Simulation summary

Ti4CO5 [P-1], neutral O vacancy (site 3 of 3), 30-atom cell, from the pure elements | r2SCAN | defect formation energy: 5.5 eV
Pb3Zn2S2Te3 [Cm], neutral Te vacancy (site 2 of 3), 30-atom cell, from the pure elements | mBEEF (remark: doubtful: it includes the strain energy of another functional's geometry) | defect formation energy: 1.5 eV